According to Stillinger-Weber (force field), a (010)-oriented surface of Hg<sub>2</sub>ZnTe<sub>3</sub> [Imm2, No. 44] (slab thickness = 20.0 Å) has a surface energy γ of 0.44 J m⁻². At the MACE-MPA-0 (machine-learned potential) level, a (110)-oriented surface of TaReS<sub>2</sub>Te<sub>2</sub> [Imm2, No. 44] (slab thickness = 5.1 Å) shows a surface energy γ of 0.43 J m⁻². At the DFT (PBE) level, a (100)-oriented surface of K2NiF4-type cesium tetrachlorocadmate (slab thickness = 5.4 Å) shows a surface energy γ of 0.11 J m⁻². According to DFT (PBE), a (100)-oriented surface of ordered Ge<sub>0.5</sub>Si<sub>0.5</sub>O<sub>2</sub> [Pmn2<sub>1</sub>, No. 31] (slab thickness = 8.4 Å) (remark: doubtful: it includes the strain energy of another functional's geometry) has a surface energy γ of 1.96 J m⁻². According to DFT (r2SCAN), a (110)-oriented surface of zinc-blende gallium arsenide (slab thickness = 6.0 Å) (remark: doubtful: it includes the strain energy of another functional's geometry) has a surface energy γ of 0.76 J m⁻². Experiment gives it a surface energy of 0.87 J/m² ((110) face, fracture energy, fracture experiments). At the vdW-DF-cx level, the (100) surface of FeB-type TiSi [Pnma] (9.8 Å film) (remark: doubtful: it includes the strain energy of another functional's geometry) shows a surface energy γ of 2.76 J m⁻². At the LDA+SOC level, the (001) surface of rock-salt SnTe [Fm-3m] (9.4 Å film) (remark: doubtful: it includes the strain energy of another functional's geometry) shows a surface energy γ of 0.34 J m⁻². At the PET-OMat-S (machine-learned potential) level, a (10-10)-oriented surface of BaTaS<sub>3</sub> [P6<sub>3</sub>/mmc, No. 194] (slab thickness = 11.7 Å) shows a surface energy γ of 0.16 J m⁻². At the DFT (r2SCAN) level, a (010)-oriented surface of CoNiB<sub>2</sub> [Amm2, No. 38] (slab thickness = 8.6 Å) (remark: doubtful: it includes the strain energy of another functional's geometry) shows a surface energy γ of 2.95 J m⁻². At the DFT (PBEsol) level, a (111)-oriented surface of L12 AuCu<sub>3</sub> [Pm-3m, No. 221] (slab thickness = 4.3 Å) (remark: doubtful: the k-mesh, or the interpolation on it, may be too coarse) shows a surface energy γ of 1.39 J m⁻². At the DFT (r2SCAN) level, a (001)-oriented surface of beta-molybdenum monoboride (slab thickness = 4.6 Å) (remark: doubtful: it includes the strain energy of another functional's geometry) shows a surface energy γ of 3.54 J m⁻². At the PBE+D3 level, the (100) surface of tetragonal BaPbO3 [I4/mcm] (12.0 Å film) (remark: doubtful: it includes the strain energy of another functional's geometry) shows a surface energy γ of 1.00 J m⁻². According to DFT (PBE), a (11-20)-oriented surface of RhCo [P-6m2, No. 187] (slab thickness = 9.3 Å) has a surface energy γ of 2.28 J m⁻². At the revPBE level, a (110)-oriented surface of B2 nickel monoaluminide (slab thickness = 10.2 Å) (remark: doubtful: it includes the strain energy of another functional's geometry) shows a surface energy γ of 1.45 J m⁻². According to DFT (PBE), the (110) surface of L10 FeNi [P4/mmm] (7.0 Å film) (remark: doubtful: it includes the strain energy of another functional's geometry) has a surface energy γ of 2.39 J m⁻². According to DFT (PBE), a (11-20)-oriented surface of Ga<sub>3</sub>P<sub>2</sub>As [P3m1, No. 156] (slab thickness = 3.9 Å) has a surface energy γ of 0.51 J m⁻². At the DFT (PBE) level, a (001)-oriented surface of C49 hafnium digermanide (slab thickness = 7.5 Å) shows a surface energy γ of 1.15 J m⁻². At the DFT (r2SCAN) level, a (010)-oriented surface of ScAlGaN<sub>3</sub> [C2/c, No. 15] (slab thickness = 13.9 Å) (remark: doubtful: it includes the strain energy of another functional's geometry) shows a surface energy γ of 2.02 J m⁻². According to EAM (force field), a (010)-oriented surface of TiMo<sub>4</sub> [Fmmm, No. 69] (slab thickness = 4.5 Å) has a surface energy γ of 2.00 J m⁻². According to PET-OMAD-S (machine-learned potential), a (0001)-oriented surface of beta-silicon nitride [P6<sub>3</sub>/m, No. 176] (slab thickness = 4.4 Å) has a surface energy γ of 2.96 J m⁻². Experimentally, Si3N4 (phase not stated) has a mean surface energy of 1.8 J/m² (clean powder). At the PET-OMAD-S (machine-learned potential) level, the (11-20) surface of ScAlN2 [P3m1] (8.3 Å film) shows a surface energy γ of 1.52 J m⁻². According to PET-OMat-S (machine-learned potential), the (110) surface of TiAuCu2 [P4/mmm] (4.5 Å film) has a surface energy γ of 1.26 J m⁻². According to DFT (PBEsol), a (001)-oriented surface of MoPt2-type VNi<sub>2</sub> (slab thickness = 11.3 Å) has a surface energy γ of 3.08 J m⁻². According to RPBE, a (11-20)-oriented surface of BiRuO<sub>3</sub> [R3c, No. 161] (slab thickness = 5.8 Å) (remark: doubtful: it includes the strain energy of another functional's geometry) has a surface energy γ of 0.60 J m⁻². According to PET-OMat-S (machine-learned potential), the (001) surface of YP [Fm-3m] (16.8 Å film) has a surface energy γ of 0.72 J m⁻². At the PET-OMAD-S (machine-learned potential) level, the (001) surface of rock-salt HfC [Fm-3m] (16.3 Å film) shows a surface energy γ of 1.91 J m⁻². When HfC (phase not stated) is measured, the mean surface energy is 2.13 J/m² (1723 K, multiphase equilibrium). According to r²SCAN+D3(BJ), a (110)-oriented surface of rock-salt tantalum carbide [Fm-3m, No. 225] (slab thickness = 4.7 Å) has a surface energy γ of 4.06 J m⁻². In experiments on TaC (phase not stated), the mean surface energy is 1.29 J/m² (1373 K). At the DFT (PBEsol) level, the (0001) surface of Rh2S3 [R-3c] (10.6 Å film) (remark: doubtful: it includes the strain energy of another functional's geometry) shows a surface energy γ of 1.22 J m⁻². At the vdW-DF-C09 level, the (010) surface of WRuO4 [Cmmm] (10.3 Å film) (remark: doubtful: it includes the strain energy of another functional's geometry) shows a surface energy γ of 1.50 J m⁻². At the LAK level, a (001)-oriented surface of tin disulfide (SnS<sub>2</sub>) [Fd-3m, No. 227] (slab thickness = 10.3 Å) (remark: doubtful: it includes the strain energy of another functional's geometry) shows a surface energy γ of 0.38 J m⁻². At the DFT (PBEsol) level, a (010)-oriented surface of PtPd<sub>3</sub>Ni<sub>2</sub>Si<sub>3</sub> [Amm2, No. 38] (slab thickness = 5.3 Å) shows a surface energy γ of 2.15 J m⁻². According to DFT (PBEsol), the (100) surface of ZrO2 [C2/m] (12.6 Å film) has a surface energy γ of 0.90 J m⁻². When ZrO2 (monoclinic, P21/c) is measured, the mean surface energy is 3.4 J/m² (surface enthalpy, anhydrous surface, averaged over facets, calorimetry on nanoparticles).